{"compound": "Li3Mn7Cu3P7", "space_group": "Cm", "method": "r²SCAN", "energy of formation [eV/atom]": -0.54}
{"compound": "SnTl2Te5", "space_group": "I4/mcm", "method": "r²SCAN+rVV10", "energy of formation [eV/atom]": -0.24}
{"compound": "TlBaScF6", "space_group": "F-43m", "method": "r²SCAN0", "energy of formation [eV/atom]": -3.76}
{"compound": "V3Ba2F12", "space_group": "R3", "method": "r²SCAN", "energy of formation [eV/atom]": -3.55}